Computed values

Compound, Case, Theory, Remark, Result
"SiO₂ (amorphous, surface OH: 4.1 nm⁻²)", "band of the O-H stretch of hydrogen-bonded OH bonded to Si (the higher in wavenumber of 2 such; one mode per cell) at the reacting site before the step O-SiHCl2* + H2O → O-SiHCl(OH)* + HCl (earlier: SiHCl3 binds at O-H and loses Cl as HCl), 1.5 nm² cell", r2SCAN+rVV10, "not checked against measurements; one small patch, and a learned potential made the glass", IR band intensity per simulation cell (electric field along the surface normal) 18 km/mol
otherwise H-terminated Si(001)-2×1, "band of the rock of SiH3 bonded to Si (mixed with the motion of the slab's own bonds; 4 modes per cell) at the reacting site after the step Si2H6(g) → SiH3* + SiH3* (at the two atoms of one dimer (bare Si and bare Si)), 2.4 nm² cell", GGA-PBEsol, "not checked against measurements; the product may have lower forms; rough, from few k-points", "infrared band strength per cell, summed over the two in-plane axes 41 km/mol"